| Formula | Symmetry | Case | Method | Remark | Result |
|---|---|---|---|---|---|
| Fe-Co-Pt compound Fe$_{5}$CoPt$_{4}$ | Pmmm | (110) facet, t$_{film}$ = 6.5 Å | vdW-DF2 | - | D(E) averaged from about 0.2 eV below to about 0.2 eV above E$_{F}$ 1.077 states/eV per atom; near-E$_{F}$ spin polarization -51.14 %; highest spin magnetic moment among all atomic sites 2.892 Bohr magnetons |
| RuO$_{2}$ (ruthenium oxide) | C2/m | (001) facet, t$_{film}$ = 10.8 Å | DFT-PBEsol | - | D(E) averaged from about 0.2 eV below to about 0.2 eV above E$_{F}$ 0.608 states/eV per atom |
| Ca2AgIn | Fm-3m | - | DFT (LDA) | - | D(E) averaged from about 0.2 eV below to about 0.2 eV above E$_{F}$ 0.652 states/eV per atom; mean carrier speed at the Fermi energy 6.468 10⁵ m/s |
| PdNiSn2 | P-3m1 | (10-10) surface, 10.4 Å film | AM05 | doubtful | D(E) averaged from about 0.2 eV below to about 0.2 eV above E$_{F}$ 0.512 states/eV per atom |
| Ca-Mg-Al compound Ca$_{3}$Mg$_{2}$Al | - | slab model of the (110) surface, approx. thickness 11 Å, Ba instead of the outermost Ca | DFT-PBEsol | - | D(E) averaged from about 0.2 eV below to about 0.2 eV above E$_{F}$ 0.840 states/eV per atom |
| RhCo | P4mm | (110) surface, 5.5 Å film | DFT-PBEsol | - | D(E) averaged from about 0.2 eV below to about 0.2 eV above E$_{F}$ 1.780 states/eV per atom; near-E$_{F}$ spin polarization -26.77 %; highest spin magnetic moment among all atomic sites 1.905 Bohr magnetons |
| Zr$_{4}$C$_{2}$SbS | P-6m2 | (11-20) facet, t$_{film}$ = 5.1 Å | vdW-DF2 | - | D(E) averaged from about 0.2 eV below to about 0.2 eV above E$_{F}$ 0.529 states/eV per atom |
| rock-salt ThN | Fm-3m | - | HISS | - | D(E) averaged from about 0.2 eV below to about 0.2 eV above E$_{F}$ 0.370 states/eV per atom; mean carrier speed at the Fermi energy 9.639 10⁵ m/s |
| Pt-Au-Zn compound Pt$_{3}$AuZn$_{4}$ | P4/mmm | (110) facet, t$_{film}$ = 10.1 Å | DFT-HSE06 | doubtful | D(E) averaged from about 0.2 eV below to about 0.2 eV above E$_{F}$ 0.300 states/eV per atom |
| La-Ru-In compound La$_{3}$RuIn | - | slab model of the (10-10) surface, film thickness ~13 Å, plane indexed on the ordered lattice, Lu replacing the outermost La atoms | SOGGA | - | D(E) averaged from about 0.2 eV below to about 0.2 eV above E$_{F}$ 0.848 states/eV per atom |
| UCuSb$_{2}$ (uranium copper antimonide) | P4/nmm | (100) facet, t$_{film}$ = 4.3 Å | optB86b-vdW+SOC | - | D(E) averaged from about 0.2 eV below to about 0.2 eV above E$_{F}$ 1.816 states/eV per atom; highest spin magnetic moment among all atomic sites 1.386 Bohr magnetons; largest absolute orbital contribution to an atom's magnetic moment 2.535 Bohr magnetons |
| HfAgZn | P4/nmm | - | DFT-r2SCAN | - | D(E) averaged from about 0.2 eV below to about 0.2 eV above E$_{F}$ 0.466 states/eV per atom |
| Sr-Mg-Pd compound SrMgPd$_{2}$ | R-3m | (11-20) facet, t$_{film}$ = 9.0 Å | DFT (LDA) | doubtful | D(E) averaged from about 0.2 eV below to about 0.2 eV above E$_{F}$ 0.393 states/eV per atom |
| Sr2PdAuIn4 | Amm2 | (010) surface, 9.1 Å film | DFT-PBEsol | doubtful | D(E) averaged from about 0.2 eV below to about 0.2 eV above E$_{F}$ 0.614 states/eV per atom |
| Hf$_{2}$TiSe$_{4}$Te$_{2}$ | Cm | atomically thin sheet, 1 monolayer | r2SCAN+rVV10 | - | D(E) averaged from about 0.2 eV below to about 0.2 eV above E$_{F}$ 0.216 states/eV per atom |
| Pd7InSb2 | I4/mmm | - | DFT-HSE06 | - | D(E) averaged from about 0.2 eV below to about 0.2 eV above E$_{F}$ 0.245 states/eV per atom |